HSE06@PBE predicts that a nanosheet of Sn₂SSe₃ has a theoretical smallest direct gap of 1.562 eV.

LDA predicts that monoclinic Ge₂SeTe (P2₁/m, #11) (+3.6% shear, axes [010] and [100]) has a theoretical smallest direct gap of 0.264 eV.

LDA predicts that Sc2InGaN4 (Pmm2) has a theoretical smallest direct gap of 1.582 eV.

GFN1-xTB (tight binding) predicts that rhombohedral SnSi₄Ge₅ (R3m, #160) (+0.8% [0001] uniaxial strain) (remark: doubtful: the gap is so narrow that the bands may be crossed or inverted) has a theoretical smallest direct gap of 0.755 eV.

r2SCAN+rVV10 gives rhombohedral AlInO₃ (R3c, #161) a theoretical smallest direct gap of 3.067 eV.

PBE0 predicts that N-melilite La₂Si₃N₄O₃ has a theoretical smallest direct gap of 5.408 eV.

HSE06@PBE gives monoclinic MgZnSn₂O₆ (Pm, #6) (+1% [010] uniaxial strain) a theoretical smallest direct gap of 2.100 eV.

r²SCAN predicts that monoclinic CaPbHfTiO₆ (Pm, #6) (P = 12 GPa) (remark: doubtful: the cells may differ in a second way, such as a distortion that only some of them made, so their differences needn't come from the stated change) has a theoretical smallest direct gap of 2.980 eV.

PBEsol+D3 predicts that trigonal ZnS (P3m1, #156) (+0.8% [1-100] uniaxial strain) has a theoretical smallest direct gap of 2.229 eV. In the lab, unstrained ZnS (β, F-43m) shows a band gap of 3.6 eV (0 K).

HSE06@PBE predicts that monoclinic In₂GeSiO₇ (Cm, #8) (+4.5% shear, axes [001] and [010]) has a theoretical smallest direct gap of 4.299 eV.

r²SCAN predicts that cubic Na₃P (Fm-3m, #225) (fixed Na₃As cell) has a theoretical smallest direct gap of 0.983 eV.

GLLB-SC gives monoclinic Zr₃SiO₈ (P2/m, #10) (fixed Sn₃SiO₈ cell) a theoretical smallest direct gap of 5.550 eV.